Calculated properties

crystal & theory & remark & result \\
\hline
single ruthenium adatom on Mo(110) whose surface layer is a quarter Au & RPBE & not checked against measurements; the added element's arrangement is assumed & hopping diffusion barrier in the easiest direction 1.359 eV; barrier for exchange with a surface atom 0.687 eV \\
isolated aluminum adatom on the (111) surface of copper subjected to 1.5% tensile biaxial strain & r2SCAN+rVV10 & not checked against measurements & hopping diffusion barrier in the easiest direction 0.047 eV \\